{"formula": "P on Se's site in free-standing monolayer 2H-MoSe2", "xc": "hybrid DFT (HSE06)", "remark": "the carrier is lower when delocalised; such values missed their lab check", "transition level above valence band (+1/0) [eV]": -0.34, "transition level below conduction band (+1/0) [eV]": 2.31, "transition level relative to the vacuum level (+1/0) [eV]": -6.06}
{"formula": "amorphous In-Ga oxide (In:Ga = 2:1)", "case": "O atom (bonded to 2 In and 1 Ga; 2.34 Å from the defect) at interstitial H (charge +1; as a hydroxyl; nearest metals Ga at 2.4 Å, In at 2.7 Å, Ga at 2.8 Å, Ga at 3.0 Å and In at 3.2 Å)", "xc": "DFT (r2SCAN)", "remark": "not checked against measurements; a learned potential made the glass; without the cell's charged background, about 0.2 eV higher per unit of positive charge; with the core hole its sign may differ", "initial-state O 1s binding-energy shift (relative to its element's mean in the defect-free film) [eV]": -0.06, "initial-state O 1s binding-energy shift (relative to the same atom without the defect) [eV]": 0.13}
{"formula": "Pt(001)/P4mm-PbTiO3(001)/Pt(001) junction in short circuit", "case": "17 cation planes thick, ending in TiO2, fcc Pt strained to fit the film, abrupt single-domain model, with Hf in place of all the outermost cations at its top interface, polarized away from the top interface", "xc": "r2SCAN+rVV10", "remark": "not checked against measurements", "out-of-plane polarization in the film's middle as a share of the bulk's [%]": 100}
{"formula": "clean Ru(0001)", "case": "reaction Ti(NMe2)4 → C8H23N4Ti* + H* (by C-H scission; Ti(NMe2)4 = tetrakis(dimethylamido)titanium) at a full inhibitor layer of acetic acid (bound by AcOH → C2H3O2* + ½ H2; 7.6 per nm²), less one molecule per cell,, supercell area 1.57 nm², p_gas = 10 Pa", "xc": "transition-state theory on rev-vdW-DF2//r2SCAN+rVV10", "remark": "not checked against measurements; with estimated vibrations", "Arrhenius activation energy of the reaction from the adsorbed state (250 °C) [eV]": 1.26, "log10 of the rate constant of the reaction from the adsorbed state in s⁻¹ (250 °C)": -4.0, "log10 of the reaction probability per collision (250 °C)": -19.3}
{"formula": "wurtzite AlN", "sg": "P63mc", "case": "As on N's site, charge +2, spin 1, about Cs symmetry, nucleus: N with 4 Al at 1.85 to 1.91 Å, 3.13 Å from the atom with the most spin, mean of 2 alike", "xc": "DD-PBE0 on HSE06 geometries", "isotropic ¹⁴N hyperfine coupling a [MHz]": 4.10, "axial ¹⁴N hyperfine coupling b (A∥ = a + 2b) [MHz]": 2.74, "quadrupole coupling eQVzz/h of ¹⁴N [MHz]": -0.47, "net spin on the atom (in its Voronoi cell) [electrons]": 0.099}
{"formula": "LaRh2Si2", "sg": "#139", "case": "at the r2SCAN equilibrium geometry", "xc": "DFT (PBEsol)", "mean Fermi velocity [×10⁵ m/s]": 5.00}
{"formula": "Pt monomer on bare GaN(10-10)", "xc": "r2SCAN+rVV10", "distance to the nearest N atom (at its lowest site) [Å]": 1.96, "height above the clean surface's outermost atom (at its lowest site) [Å]": 1.57, "Bader charge (at its lowest site) [e]": -0.15, "magnitude of its Hirshfeld spin moment (at its lowest site) [μB]": 0.00}
{"formula": "In-Ga-Zn oxide (amorphous, 1:4:1 metal atomic ratio)", "case": "O atom (of a hydroxyl; neighbours Ga at 1.86 Å (which has 4 O), Zn at 1.99 Å (4 O); H at 0.984 Å; 0.98 Å from the defect) at interstitial H (charge -1; as a hydroxyl; nearest metals Ga at 2.4 Å, Zn at 2.5 Å, Zn at 2.5 Å, Ga at 2.8 Å and In at 3.0 Å)", "xc": "DFT (r2SCAN)", "remark": "not checked against measurements; a learned potential made the glass; it may ionize in a larger cell; metals trap two of the electrons, and in HSE06 such forms are almost never as stable as charge +1; without the cell's charged background, about 0.2 eV higher per unit of positive charge; with the core hole its sign may differ", "initial-state O 1s binding-energy shift (relative to its element's mean in the defect-free film) [eV]": 0.70, "initial-state O 1s binding-energy shift (relative to the same atom without the defect) [eV]": 0.91}